Simulation summary

formula & symmetry & system & theory & result \\
\hline
defect wurtzite C2HN3 & - & 300 K & r2SCAN meta-GGA & four-phonon share of heat-carrying phonon scattering in per cent 5 \\
Y3Al3Cr2O12 & Ia-3d & at 600 K & r2SCAN+U & four-phonon share of heat-carrying phonon scattering in per cent 7; percentage of lattice thermal conductivity from wave-like tunnelling 25 \\
O4 Sb1 Sn1 & Cmmm, no. 65 & 600 K & r2SCAN meta-GGA & four-phonon share of heat-carrying phonon scattering in per cent 13; percentage of lattice thermal conductivity from wave-like tunnelling 21 \\
C2 Cd1 O4 & P21/c, no. 14 & 300 K & r2SCAN meta-GGA & four-phonon share of heat-carrying phonon scattering in per cent 9; percentage of lattice thermal conductivity from wave-like tunnelling 6 \\
C2H13B11KNO & C2/m, no. 12 & 300 K & r2SCAN+rVV10 & four-phonon share of heat-carrying phonon scattering in per cent 32; percentage of lattice thermal conductivity from wave-like tunnelling 39 \\
ABW-type CsAlSiO4 & - & 300 K & r2SCAN meta-GGA & four-phonon share of heat-carrying phonon scattering in per cent 7; percentage of lattice thermal conductivity from wave-like tunnelling 23 \\
B1 F1 Se1 & R3m, no. 160 & 300 K & r2SCAN+rVV10 & four-phonon share of heat-carrying phonon scattering in per cent 25; percentage of lattice thermal conductivity from wave-like tunnelling 0.00 \\
Ca4Al6O12S & I-43m & at 300 K & r2SCAN meta-GGA & four-phonon share of heat-carrying phonon scattering in per cent 16; percentage of lattice thermal conductivity from wave-like tunnelling 11 \\